Within r2SCAN on r2SCAN+rVV10 geometries, a surface O atom (bonded to Sn, and to W of the adsorbate; 0.1 Å above the adsorbate-free surface's top heavy atom) beside the adsorbed product of the step O-H* + WF6 → O-WF5* + HF on hydroxylated SnO2(110) surface of rutile carrying 4.7 terminal plus 4.7 bridging OH per nm² (adsorbed at an areal density of 0.78/nm²) (remark: the product may have lower forms) is found to have a net Bader charge of the oxygen atom in the ground state of -1.05 e and a Bader atomic charge q(O) in the core-hole final state, hole charge counted of -0.67 e. Within ωB97X-D3(BJ), the gas-phase protolysis Pt(CH3)2(CO)2 + CH3CH2OH → Pt(CH3CH2O)(CH3)(CO)2 + CH4 is found to have a newly formed Pt–O bond distance in product 1 of 1.97 Å, a Mayer bond order of the new Pt-O bond in the first product of 0.71, a charge on Pt in the first product from Hirshfeld population analysis of 0.33 e, a r(H–C) for the bond formed in the second product of 1.10 Å and a MBO(H–C) for the new bond in the second product of 1.00. wurtzite ZnS with Mg on 8.33% of the cation sites (stress-free, one quasi-random Zn44Mg4S48 cell, uniform polarization reversal through the layered hexagonal structure) was studied in r2SCAN+rVV10, where its VTS per cation equals 39.27 Å3, its saddle-point c/a ratio equals 1.453 and its calculated band gap Eg (at the transition state) equals 1.99 eV. The band of the Si-H stretch of SiH bonded to two Ge and Si (one mode per cell) at the reacting site after the step SiH2* → SiH* + H* (bridging neighbouring atoms of two dimers in one row (Ge and Ge)) on otherwise clean Si(001)-2×1 (2.4 nm² cell) was studied in DFT (PBEsol) (remark: not checked against measurements; the product may have lower forms), where its IR intensity per cell with the field normal to the surface equals 2.1 km/mol. Within LAK on r2SCAN geometries, an O atom (of a hydroxyl; neighbours Ga at 1.87 Å (which has 5 O), Ga at 1.94 Å (5 O); H at 0.994 Å; 0.99 Å from the defect) at interstitial H (charge +1; as a hydroxyl; nearest metals Ga at 2.4 Å, Ga at 2.4 Å, Ga at 2.6 Å, Zn at 2.7 Å and Zn at 3.1 Å) in amorphous Ga-Zn mixed oxide with a molar Ga-to-Zn ratio of 5:1 (remark: such values missed their lab check; a learned potential made the glass) is found to have a ¹⁷O C_Q of 6.63 MHz and an asymmetry parameter of the nuclear quadrupole interaction of 0.51. Within optB88-vdW//rev-vdW-DF2, adsorbed CNH2 on the Al-terminated ZrAl3(110) slab in the D0₂₃ structure (remark: the same calculation in rev-vdW-DF2 missed its lab check) is found to have a formation energy taking CH4(g), NH3(g) and H2(g) as reference states of 1.61 eV. P on Se's site in Ge4Se3S (space group P-1) (an ordered alloy, on the 2i site with 3 Ge neighbours at a mean 2.56 Å) was studied in r2SCAN+rVV10 with HSE06 band edges (remark: this method missed its lab check), where its highest stable charge q equals 0.00 e and its minimum stable charge q_min equals -1 e. Within B3LYP-D4/C-PCM, Ge-Ge scission by HF2⁻(aq) (Ge model cluster: Ge(OH)F2-GeH3) (associative attack at 1 molar etchant, with 3 more water molecules included explicitly) (remark: this method missed its lab check; B3LYP-D4 and ωB97M-V disagree, so the saddle may be misplaced; ωB97M-V's barriers for Ge and SiGe are far above those from measured etch rates) is found to have a Gibbs free energy increase at 25 °C between the two points that define the ωB97M-V barrier of 172.1 kJ mol⁻¹. Zr-doped 2H-WS2 (P63/mmc) with 4.17% of W sites substituted (7.7×10²⁰ cm⁻³) (bulk layered compound, periodic impurities in the neutral charge state, lattice vectors from r2SCAN+rVV10 before doping, SOC off) was studied in HSE06 on r2SCAN+rVV10 geometries (remark: not checked against measurements; the valence band edge is ill-defined), where its Ev(doped) − Ev(undoped) for the lowest sublevel of the split edge equals -0.705 eV, its spectral weight of the lowest VBM-derived level equals 15 %, its doping-induced shift of the second-lowest sublevel of the split valence band edge equals 0.269 eV and its spectral weight of the second-lowest sublevel of the split valence band edge equals 83 %. Interstitial Ta in Mg3CdTe4 (space group P-43m) (an ordered alloy) was studied in r2SCAN+rVV10 with HSE06 band edges (remark: a lower state may be missing; a charge may not be stable), where its highest stable charge q equals 3 e. A C atom (in C5HF6O2; bonded to O and 2 C; one of 2 alike) of reacted hexafluoroacetylacetone (enol) (split into C5HF6O2 (on Y) and H (on O)) on hydroxyl-terminated bixbyite Y2O3(111) with 3.1 bridging OH groups per square nanometer (adsorbed at an areal density of 0.52/nm²) was studied in r2SCAN on r2SCAN+rVV10 geometries (remark: other products may be lower), where its net Bader charge of the carbon atom in the ground state equals 0.96 e and its max–min spread in initial-state C 1s chemical shifts among like atoms equals 0.06 eV. Within r2SCAN on r2SCAN+rVV10 geometries, the reaction La-O + NH3 → La-NH2 + H-O of one molecule with one La-O bond in amorphous phase of La2Hf2O7 (minimum encountered when sampling such bonds) (remark: barely checked against measurements; a learned potential made the glass; probably about 0.2 eV too low, to judge by coupled cluster on molecules; the search is unsure in glasses with a metal; the energy may include a settling of the glass) is found to have a saddle-point energy (isolated molecule + pristine glass taken as zero) of 0.37 eV. S_O–As_Si in quartz (SiO2) (space group P3221, trigonal) (charge 0, spin 1/2, about C1 symmetry, nucleus: O with 1 Si at 1.63 Å and 1 As at 1.79 Å, 4.02 Å from the atom with the most spin) was studied in PBEsol on HSE06 geometries, where its Fermi contact hyperfine coupling a_iso of ¹⁷O equals -88.8 MHz, its ¹⁷O dipolar hyperfine coupling T (A∥ = a_iso + 2T) equals -30.1 MHz, its ¹⁷O CQ equals -5.85 MHz and its Voronoi atomic spin population ρ equals 0.179 electrons. An O atom (bonded to 1 In, 1 Ga and 1 Zn; 3.73 Å from the defect) at an O vacancy (charge +2; the missing O was bonded to 1 In, 1 Ga and 2 Zn; nearest metals Ga at 2.5 Å, In at 2.6 Å, Zn at 2.6 Å, Zn at 3.4 Å and Ga at 3.5 Å) in amorphous multicomponent oxide with In, Ga and Zn cations in a mole ratio of 1:2:1 was studied in DFT (r2SCAN) (remark: not checked against measurements; a learned potential made the glass; without the cell's charged background, about 0.2 eV higher per unit of positive charge; with the core hole its sign may differ), where its O 1s binding energy shift in the initial-state approximation, relative to the O mean in the pristine film equals 0.72 eV and its initial-state O 1s core-level binding energy shift relative to the same atom in the defect-free structure equals 0.63 eV. Sc on Al's site next to a vacancy of Al in wurtzite AlN (space group P63mc) (net spin 2 μB at charge +1 and 3 μB at charge 0, in a metastable form at charge 0) was studied in hybrid DFT (HSE06) (remark: the spin is unsure; may be a broken-symmetry spin state; the pair isn't bound at some charges), where its configuration coordinate displacement ΔQ for the +1/0 transition equals 1.26 amu^½ Å and its ΔR_max between charge states +1 and 0 equals 0.15 Å. the reaction chd* → cyclo[CH2CHCHCHCHCH]* + H* on Pt(111) (chd: 1,3-cyclohexadiene) was studied in optB88-vdW//rev-vdW-DF2 (remark: the same calculation in rev-vdW-DF2 missed its lab check), where its ETS − EIS, with the adsorbed reactant as initial state equals 0.75 eV and its saddle-point energy with respect to the gaseous reactant equals -1.57 eV. An O atom (bonded to 1 In and 2 Ga at 1.84 to 2.07 Å) in amorphous In-Ga oxide (In:Ga = 1:1) (defect-free, quenched sample 8) was studied in DFT (r2SCAN) (remark: such values missed their lab check; a learned potential made the glass), where its ¹⁷O C_Q equals 6.01 MHz and its asymmetry parameter of the nuclear quadrupole interaction equals 0.21. Within r2SCAN+rVV10//rev-vdW-DF2, NO on the Al/Cu-terminated (101) facet of the θ phase of CuAl2 (remark: the same calculation in rev-vdW-DF2 missed its lab check) is found to have an E_ads (negative if bound) of -3.08 eV and a formation energy taking NH3(g), H2O(g) and H2(g) as reference states of 1.38 eV. Within DFT (r2SCAN), V_In–Mg_In in bixbyite In2O3 (space group Ia-3, cubic) (first In site 6-coordinate by O, mean 2.18 Å, second In site 6-coordinate by O, mean 2.19 Å, spin-only moments 4 μB (charge +2) and 3 μB (charge +1)) (remark: the same atoms are lower as another defect; one charge would lose its carrier to a band; the host itself traps this carrier about as well; this method missed its lab check) is found to have a charge-state transition level (2+/+) referenced to the VBM of -0.18 eV and a charge-state transition level (2+/+) under the CBM of 1.85 eV. the gas-phase dissociative ionization e⁻ + Ti(OMe)4 → Ti(OMe)3 + OCH3⁺ (rearranged) + 2 e⁻ was studied in CCSD(T)//ωB97X-D3(BJ) (remark: not checked against measurements), where its thermochemical threshold Eth(0 K) equals 11.30 eV. Within DFT (r2SCAN), a hydroxyl's O at interstitial H (charge +1) in amorphous Ga-Zn mixed oxide with a molar Ga-to-Zn ratio of 1:2 (remark: such values missed their lab check; a learned potential made the glass; most sites include a lasting rearrangement of the glass) is found to have a ¹⁷O C_Q magnitude (mean of 27 sites) of 5.73 MHz, an unsigned ¹⁷O QCC (C_Q), min. over 27 sites of 4.13 MHz, a 27-site maximum of the magnitude of C_Q = eQV_zz/h for O-17 of 7.26 MHz, a standard deviation (1σ) of the magnitude of the ¹⁷O quadrupolar coupling constant C_Q over 27 sites of 0.88 MHz, a ¹⁷O C_Q magnitude (mean of the 7 sites with 1 Ga and 1 Zn neighbors) of 6.20 MHz and a ¹⁷O C_Q magnitude (mean of the 6 sites with 1 Ga and 2 Zn neighbors) of 5.07 MHz. A surface O atom (bonded to 2 Hf, and to C of the adsorbate; level with the adsorbate-free surface's top heavy atom) beside intact adsorbed acetone on bare monoclinic HfO2(-111) (coverage 0.76 per nm²) was studied in r2SCAN+rVV10 (remark: a bond of the surface opens), where its minimum O–Hf bond length equals 2.14 Å, its maximum O–Hf bond length equals 2.21 Å and its O–C bond length to the adsorbate equals 1.47 Å. Within rev-vdW-DF2, the reaction H2O* → OH* + H* on Ru(0001) precovered with 2.9 PF3 per nm² (1.02 nm² cell) (remark: this method missed its lab check on clean surfaces' barriers) is found to have an ETS − EIS, with the adsorbed reactant as initial state of 0.92 eV, an Ea,rev (from separately adsorbed products) of 1.29 eV and a difference in gas-referenced transition-state energy between the covered and clean surfaces (covered − clean) of -0.02 eV. Within r2SCAN+rVV10, tetragonal (P42/nmc) Hf0.5Zr0.5O2 with Y on 6.25% of the cation sites and P on 6.25% of the cation sites (stress-free, one quasi-random Hf14Zr14Y2P2O64 cell) (remark: not checked against measurements; the tetragonal cell is distorted, and is tetragonal only on average) is found to have a shortest edge length of the pseudo-cubic unit cell of 5.075 Å, a pseudocubic lattice parameter bpc, with apc ≤ bpc ≤ cpc of 5.106 Å and a largest pseudocubic lattice parameter of 5.190 Å. An O atom (bonded to 2 Zr at 2.02 to 2.20 Å and 1 W at 2.09 Å; 2.4 Å from the defect's centre; 1.8 Å into the orthorhombic Hf0.5Zr0.5O2 from the electrode's outer plane that the polarization points towards) at F on O's site (2.4 Å into the orthorhombic Hf0.5Zr0.5O2 from the electrode's outer plane that the polarization points towards) in a stack of slab of orthorhombic Hf0.5Zr0.5O2 between the (001) faces of two tungsten electrodes, with a further 6.0 O atoms per square nanometre was studied in PBEsol ΔSCF on r2SCAN geometries (remark: atoms' shifts narrowly missed their lab check; one small model of the interface; the stack has a lower, rebuilt form), where its ΔBE (O 1s, same atom, with defect minus without) equals 0.25 eV, its initial-state term of ΔEB(O 1s) relative to the same atom in the defect-free model equals 0.25 eV and its final-state (screening) contribution to the O 1s binding energy shift relative to the same atom in the defect-free structure equals 0.00 eV. Within r2SCAN+rVV10, polar orthorhombic (Pca21) Hf0.5Zr0.5O2 with N on 3.12% of the anion sites and compensating vacancies on 1.56% of the O sites ((111) film at +2% biaxial strain, one quasi-random Hf16Zr16O61N2 cell, single domain, axis 1 the long one and 3 along the polarization as counted from fluorite) (remark: not checked against measurements) is found to have a second-order elastic constant C11 of 317 GPa, a second-order elastic constant C22 of 377 GPa, a second-order elastic constant C33 of 384 GPa, a second-order elastic constant C23 of 118 GPa, a second-order elastic constant C13 of 86 GPa and a second-order elastic constant C12 of 112 GPa. The reaction Hf(hfac)* + 3 F* → Hf vacancy + HfF3(hfac)(g) at a top Hf atom (originally bonded to 6 F; already out on the surface, 6.3 Å from its lattice site) on F-terminated m-HfO2(-111) (18.3 F nm⁻²) (rebuilt surface geometry, in-plane cell area 1.31 nm²) was studied in rev-vdW-DF2//r2SCAN+rVV10 (remark: not checked against measurements; the surface has many rebuilt forms, and lower ones may exist; the surface is metastable, as it has a lower form), where its desorption energy (E_des) of the etch product equals 2.07 eV. the reaction MoCp(CO)2(NO)* + H* → Mo(CO)2(NO)* + CpH* on Mo(111) was studied in harmonic transition-state theory on r2SCAN+rVV10//rev-vdW-DF2 (remark: the same calculation in rev-vdW-DF2 missed its lab check on barriers; the saddle is only one stage's, and another may be higher; DFT didn't follow the whole path), where its log10 of the reverse reaction rate per site in s⁻¹ at unit coverages and 300 °C equals 3.7. Cd_Al in Y3Al5O12 garnet (Wyckoff 16a site, 6-fold coordinated by O, mean neighbour distance 1.92 Å) was studied in hybrid DFT (HSE06), where its minimum Cd–O interatomic distance in charge state +1 equals 2.12 Å, its Cd off-site displacement, q = +1 equals 0.00 Å, its minimum Cd–O interatomic distance in charge state 0 equals 2.13 Å, its Cd off-site displacement, q = 0 equals 0.00 Å, its minimum Cd–O interatomic distance in charge state -1 equals 2.21 Å and its Cd off-site displacement, q = -1 equals 0.00 Å. Within transition-state theory with Eckart tunneling on CCSD(T)//ωB97X-D3(BJ), the ligand redistribution AlF3(g) + SiCl(CH3)3(g) → AlClF2(g) + SiF(CH3)3(g) (remark: not checked against measurements; overstated, as the saddle lies below the reactants) is found to have a log10 of the bimolecular rate constant in cm³/(molecule·s) at 100 °C (high-pressure limit) of -13.0, a log10 of the bimolecular rate constant in cm³/(molecule·s) at 200 °C (high-pressure limit) of -13.3, a log10 of the bimolecular rate constant in cm³/(molecule·s) at 300 °C (high-pressure limit) of -13.5 and a log10 of the bimolecular rate constant in cm³/(molecule·s) at 400 °C (high-pressure limit) of -13.6. Within DFT (r2SCAN), an O atom (bonded to 3 In and 2 Zn; 2.32 Å from the defect) at an O vacancy (charge 0; the missing O was bonded to 2 In, 1 Ga and 1 Zn; nearest metals In at 1.7 Å, Ga at 1.8 Å, Zn at 2.2 Å, In at 2.4 Å and In at 3.4 Å) in amorphous multicomponent oxide with In, Ga and Zn cations in a mole ratio of 3:2:1 (remark: not checked against measurements; a learned potential made the glass; with the core hole its sign may differ) is found to have an O 1s binding energy shift in the initial-state approximation, relative to the O mean in the pristine film of -0.02 eV and an initial-state O 1s core-level binding energy shift relative to the same atom in the defect-free structure of 0.41 eV. gaseous GaFI (name: fluoroiodogallium) was studied in binary-encounter-Bethe (BEB) theory on G0W0 levels//ωB97X-D3(BJ) (remark: not checked against measurements), where its total EI cross section (70 eV) equals 9.37 Å², its total EI cross section (100 eV) equals 9.03 Å², its total EI cross section (200 eV) equals 7.27 Å², its total EI cross section (500 eV) equals 4.49 Å² and its total EI cross section (1000 eV) equals 2.82 Å².